First-principles data

Q: What does r²SCAN give for CaPtSb (space group P-6m2)?
A: The magnitude of C$_{Q}$(Sb) is 51.5 MHz and the highest Sb NQR frequency is 15.5 MHz.

Q: What does r²SCAN give for hexagonal BeCrCm$_{3}$S$_{7}$ (space group P6$_{3}$, No. 173)?
A: The magnitude of C$_{Q}$(Cr) is 3.95 MHz and the highest Cr NQR frequency is 1.98 MHz.

Task: estimate the r²SCAN result for hexagonal Ti$_{3}$Mn$_{3}$SiAs$_{2}$ (space group P$\bar{6}$2m, No. 189).
Answer: magnitude of C$_{Q}$(Mn) 7.47 MHz, highest Mn NQR frequency 2.20 MHz, V$_{zz}$(Si) -1.59 ×10²¹ V/m², quadrupole asymmetry parameter for silicon 0.00, V$_{zz}$(As) -2.12 ×10²¹ V/m² and quadrupole asymmetry parameter for arsenic 0.00

Task: estimate the r2SCAN+rVV10 result for rhombohedral KTl$_{2}$SbI$_{6}$ (space group R3, No. 146).
Answer: magnitude of C$_{Q}$(Sb) 4.43 MHz and highest Sb NQR frequency 1.33 MHz

Task: estimate the r2SCAN+rVV10 result for orthorhombic Tb$_{8}$CrTe$_{13}$Cl (space group Cmc2$_{1}$, No. 36).
Answer: magnitude of C$_{Q}$(Cl) 6.71 MHz and highest Cl NQR frequency 3.81 MHz

Task: estimate the r²SCAN result for tetragonal CaNi$_{2}$GeP (space group I4mm, No. 107).
Answer: magnitude of C$_{Q}$(Ni) 4.32 MHz, highest Ni NQR frequency 2.49 MHz, V$_{zz}$(Ge) 8.53 ×10²¹ V/m², quadrupole asymmetry parameter for germanium 0.00, magnitude of C$_{Q}$(Ge) 40.4 MHz and highest Ge NQR frequency 6.74 MHz

Task: estimate the r2SCAN+rVV10 result for rhombohedral TlInBrCl (space group R3m, No. 160).
Answer: magnitude of C$_{Q}$(Cl) 1.30 MHz and highest Cl NQR frequency 0.649 MHz

Task: estimate the r²SCAN result for MgTiZn3 (space group P-1).
Answer: magnitude of C$_{Q}$(Ti) 11.3 MHz and highest Ti NQR frequency 2.34 MHz

Q: What does r²SCAN give for trigonal Ac$_{3}$MnRe$_{2}$N$_{8}$ (space group P$\bar{3}$m1, No. 164)?
A: The magnitude of C$_{Q}$(Re) is 945 MHz and the highest Re NQR frequency is 283 MHz.

Task: estimate the r2SCAN+rVV10 result for orthorhombic Cs$_{2}$KGaSb$_{2}$ (space group Ibam, No. 72).
Answer: magnitude of C$_{Q}$(K) 3.83 MHz, highest K NQR frequency 2.15 MHz, V$_{zz}$(Ga) -0.56 ×10²¹ V/m², quadrupole asymmetry parameter for gallium 0.84, magnitude of C$_{Q}$(Ga) 2.32 MHz and highest Ga NQR frequency 1.29 MHz

Q: What does r²SCAN give for hexagonal Sr$_{3}$Co(CN)$_{3}$ (space group P6$_{3}$/m, No. 176)?
A: The magnitude of C$_{Q}$(Co) is 9.53 MHz, the highest Co NQR frequency is 2.04 MHz, the V$_{zz}$(C) is -5.26 ×10²¹ V/m², the quadrupole asymmetry parameter for carbon is 0.23, the V$_{zz}$(N) is 3.50 ×10²¹ V/m² and the quadrupole asymmetry parameter for nitrogen is 0.93.

Task: estimate the r²SCAN result for rhombohedral Ti$_{3}$PtN (space group R$\bar{3}$c, No. 167).
Answer: magnitude of C$_{Q}$(N) 0.061 MHz and highest N NQR frequency 0.046 MHz

Task: estimate the r²SCAN result for Ca2Ag3ZnAl4 (space group P-4m2).
Answer: magnitude of C$_{Q}$(Zn) 3.48 MHz and highest Zn NQR frequency 1.04 MHz

Q: What does r²SCAN give for Co3InSnS2 (space group R-3m)?
A: The magnitude of C$_{Q}$(S) is 10.3 MHz and the highest S NQR frequency is 5.16 MHz.

Task: estimate the r²SCAN result for tetragonal Ba$_{3}$Hf$_{2}$O$_{5}$S$_{2}$ (space group I4/mmm, No. 139).
Answer: magnitude of C$_{Q}$(S) 4.73 MHz and highest S NQR frequency 2.37 MHz

Q: What does r²SCAN give for monoclinic LiLaP$_{4}$O$_{12}$ (space group C2/c, No. 15)?
A: The magnitude of C$_{Q}$(La) is 31.5 MHz and the highest La NQR frequency is 6.66 MHz.

Task: estimate the r²SCAN result for hexagonal Sc$_{3}$FeGa$_{3}$Ge$_{2}$ (space group P$\bar{6}$2m, No. 189).
Answer: magnitude of C$_{Q}$(Ge) 35.5 MHz and highest Ge NQR frequency 5.91 MHz

Q: What does r2SCAN+U give for monoclinic LiNiSi$_{4}$O$_{10}$ (space group P2/c, No. 13)?
A: The magnitude of C$_{Q}$(Ni) is 14.3 MHz and the highest Ni NQR frequency is 7.80 MHz.

Q: What does r2SCAN+rVV10 give for orthorhombic CsSr$_{2}$Cl$_{5}$ (space group Immm, No. 71)?
A: The magnitude of C$_{Q}$(Sr) is 17.6 MHz and the highest Sr NQR frequency is 2.93 MHz.

Task: estimate the r²SCAN result for orthorhombic NaLiTi$_{3}$O$_{7}$ (space group Fmmm, No. 69).
Answer: magnitude of C$_{Q}$(Li) 0.083 MHz and highest Li NQR frequency 0.045 MHz

Task: estimate the r²SCAN result for monoclinic Bi$_{2}$ZnF$_{8}$ (space group C2/m, No. 12).
Answer: magnitude of C$_{Q}$(Zn) 10.3 MHz and highest Zn NQR frequency 3.07 MHz

Q: What does r2SCAN+U give for orthorhombic BaLa$_{2}$Cr$_{2}$TiO$_{9}$ (space group Cmmm, No. 65)?
A: The magnitude of C$_{Q}$(La) is 15.8 MHz, the highest La NQR frequency is 3.22 MHz, the V$_{zz}$(Cr) is 0.61 ×10²¹ V/m², the quadrupole asymmetry parameter for chromium is 0.28, the magnitude of C$_{Q}$(Cr) is 2.22 MHz and the highest Cr NQR frequency is 1.12 MHz.

Task: estimate the r²SCAN result for hexagonal La$_{2}$RuAl$_{3}$ (space group P6$_{3}$/mmc, No. 194).
Answer: magnitude of C$_{Q}$(Ru) 31.6 MHz, highest Ru NQR frequency 9.47 MHz, V$_{zz}$(Al) -2.22 ×10²¹ V/m², quadrupole asymmetry parameter for aluminum 0.14, magnitude of C$_{Q}$(Al) 7.86 MHz and highest Al NQR frequency 2.35 MHz

Task: estimate the r2SCAN+U+rVV10 result for orthorhombic NiPt(NH$_{3}$)$_{4}$(C$_{2}$O$_{4}$)$_{2}$·4H$_{2}$O (space group I222, No. 23).
Answer: magnitude of C$_{Q}$(Ni) 6.23 MHz, highest Ni NQR frequency 3.18 MHz, V$_{zz}$(C) 3.68 ×10²¹ V/m² and quadrupole asymmetry parameter for carbon 0.32